At the DFT-LDA level, EuO (space group Fm3̄m) shows a mean Fermi velocity of 1.719 10⁵ m/s and a largest spin moment on one atom of 7.101 μB. In the lab, it shows an ordered moment of 6.9 μB (rock salt, for Eu).
According to GGA-PBEsol, the point defect V_O (q = 0) (site 4 of 5) in GeIn₂O₇Si (space group Cm) (simulation box of 33 atoms) has a mean outward shift of the defect site's first shell of neighbours of -0.147 Å and a largest shift of a host atom of 0.201 Å.
At the GGA-PBEsol level, the point defect Rb_Cs in AgCsF₃ (space group I4/mcm) (1 of 6 replaced) shows a density of states within about 0.4 eV of the Fermi level of 0.246 states/eV per atom.
According to revTPSS, Ge substituting for N in InN (space group F-43m) (1 in 16) (remark: doubtful: it includes the strain energy of another functional's geometry) has a substitution energy of 2.33 eV.
According to GGA-PBEsol, MoNiPt (space group Imm2) has an energy of formation of -0.27 eV per atom.
At the WC level, zinc blende Si₀.₅Ge₀.₅(110) surface (5.9-Å-thick slab passivated with hydrogen) shows an electron affinity of 2.96 eV.
According to GGA-PBEsol, N₅Nb₂Ti₃(001) surface (space group Immm) (15.2 Å thin film) has a surface energy of 2.79 J/m².
According to HSE, MgS₂(112̄0) surface (space group R3̄m) (5.9 Å thin film) has an electron affinity of 3.30 eV.
At the MACE-MPA-0 (machine-learned potential) level, the point defect Se_Cl in ordered RbCl₀.₅I₀.₅ (space group P4/mmm) (1 of 8 replaced) shows a substitution energy of 2.53 eV.
At the PBE+D3(BJ) level, a 2D sheet of PtS₂ (space group P3̄m1) (number of layers: 2) shows a hole mass (harmonic mean over directions) of 0.499 m_e.
According to PBEsol+D3, a 2D sheet of Janus SSeSn (number of layers: 4) has a cleavage energy of 0.38 J/m².
At the r²SCAN level, the point defect Nb_Ti (next to 1 Hf, 3 Ti and 12 W) in HfTi₂W₈Zr (space group P3m1) (16.7% Nb-doped) shows a density of states within about 0.4 eV of the Fermi level of 0.501 states/eV per atom.
According to GGA-PBE, anti-CdI2-type OTi₂(112̄0) surface (7.4 Å thin film) (remark: doubtful: it includes the strain energy of another functional's geometry) has a surface energy of 2.14 J/m².
According to GGA-PBE, the (101) surface of Ni2B (space group I4/mcm) (8.0 Å film) (remark: doubtful: it includes the strain energy of another functional's geometry) has a surface energy of 2.21 J/m².
At the GGA-PBE level, BGaNP (space group P3m1) shows a lattice constant a of 3.209 Å, a lattice constant c of 5.393 Å, a density of 4.334 g/cm³, a mean distance to the nearest neighbour of 1.786 Å and a mean distance from Ga to its 3 nearest neighbours of 1.984 Å.
At the PW91 level, AlGa₂InS₆ (space group R3) shows an energy of formation of -0.64 eV per atom.
At the PET-OMAD-S (machine-learned potential) level, B1 InP shows an energy of formation of -0.02 eV per atom. In the lab, InP (F-43m) shows a formation enthalpy of -88.7 kJ/mol (298 K).
At the GGA-PBE level, Co₆PdPtSi₈ (space group R3) (remark: doubtful: it includes the strain energy of another functional's geometry) shows an energy of formation of -0.47 eV per atom.
According to rVV10, Bi₂GeTe₄ (space group R3m) has a lattice constant a of 4.422 Å and a lattice constant c of 42.31 Å.
According to r2SCAN+rVV10, BiSb₂ScTe₆ (space group Cm) (remark: doubtful: it includes the strain energy of another functional's geometry) has an energy of formation of -0.47 eV per atom.
According to PET-MAD-S 1.6 (machine-learned potential), Ag₂HgSiTe₄(100) surface (space group I4̄2m) (12.6 Å thin film) has a surface energy of 0.36 J/m².
At the r2SCAN+D3(BJ) level, the point defect Br_Te (next to 3 Sb) in InSSbTe₂ (space group R3m) (1 of 14 replaced) (remark: doubtful) shows a substitution energy of -0.70 eV.
According to r²SCAN, the point defect V_Mo (q = 0) in B₄Mo (space group Immm) (simulation box of 40 atoms) has a density of states within about 0.4 eV of the Fermi level of 0.166 states/eV per atom.
According to GGA-PBEsol, AsCu₂(100) surface (space group P4/nmm) (7.5 Å thin film) has a work function of 4.90 eV.
According to DFT-LDA, a (101)-oriented film of CuNi (~8 Å thick ({111} of the parent cubic lattice), outermost Cu replaced by Ru) has a mean distance to the nearest neighbour of 2.433 Å, a height between the outermost atoms of 6.892 Å and a distance from a replaced site to the nearest atom of the rest of the film of 2.450 Å.
According to GGA-PBE, AlSb(110) surface (space group F4̄3m) (6.5 Å thin film) (remark: doubtful: it includes the strain energy of another functional's geometry) has a surface energy of 0.57 J/m².
According to HSE, the (010) surface of Si2N2O (space group Cmc21) (11.0 Å film) has a calculated band gap of 4.61 eV.
According to DFT-LDA, MnNiS₂ (space group R3̄m) has a volume of 13.1 Å³ per atom.
At the rSCAN level, CeIr₂P₂ (space group P4/nmm) shows a density of states within about 0.2 eV of the Fermi level of 0.598 states/eV per atom.
According to GGA-PBEsol, a neutral La vacancy in FeB-type LaSi (space group Pnma) (32-atom cell) has a mean outward shift of the defect site's first shell of neighbours of 0.037 Å and a largest shift of a host atom of 0.091 Å.
According to r²SCAN, ilmenite NaO₃Sb (space group R3̄) has an energy of formation of -1.86 eV per atom.
According to r²SCAN, the point defect v_V (q = 0) in L21 AlCo₂V (supercell size: 32 atoms, reference: pure elements) has a defect formation energy of 3.48 eV.